Calculated properties

crystal & case & method & remark & quadrupole coupling C_Q of ¹⁷O [MHz] & field-gradient asymmetry η \\
\hline
a-InGaZnO$_{4}$ & O atom (bonded to 1 In and 2 Ga; 2.64 Å from the defect) at interstitial H (charge -1; as H on metal; nearest metals Zn at 1.6 Å, Zn at 1.7 Å, Ga at 2.5 Å, Ga at 2.8 Å and In at 3.5 Å) & r²SCAN & such values missed their lab check; a learned potential made the glass; usually not the lowest form at this charge; includes a lasting rearrangement of the glass & 5.77 & 0.28 \\